First-principles data

| Crystal | Symmetry | Functional | Calculated band gap [eV] |
|---|---|---|---|
| tetragonal BaSrTe₂ | P4/mmm, no. 123 | MN15-L | 1.8 |
| tetragonal Ti₃C₂N | I4/mmm, no. 139 | DFT-HSE06 | 0.0 |